[r2SCAN+rVV10] rhombohedral Hf₂AsTe₂ [R3̄m]: total magnetic moment per atom = 0.00 μ_B/atom
[DFT-r2SCAN] tetragonal Sr₅Ti₅O₁₃ [P4/m] (remark: the magnetic order is undecided): total magnetic moment per atom = 0.17 μ_B/atom
[DFT-r2SCAN] Nd2Fe15Co2 [R-3m] (remark: 4f moments left out): total magnetic moment per atom = 2.22 μ_B/atom
[r2SCAN+rVV10] monoclinic BeSnAsP [Cc]: total magnetic moment per atom = 0.00 μ_B/atom
[PBE0] monoclinic Dy₂MgTiO₆ [P2₁/c] (remark: 4f moments left out): total magnetic moment per atom = 0.00 μ_B/atom
[DFT-r2SCAN] cubic Dy₂CoGa₆ [Fm3̄m] (remark: 4f moments left out): total magnetic moment per atom = 0.00 μ_B/atom
[DFT-r2SCAN] tetragonal Sc₂MgSi₂ [P4/mbm]: total magnetic moment per atom = 0.00 μ_B/atom
[DFT-r2SCAN] tetragonal Pt₈In₂As [P4/mmm]: total magnetic moment per atom = 0.00 μ_B/atom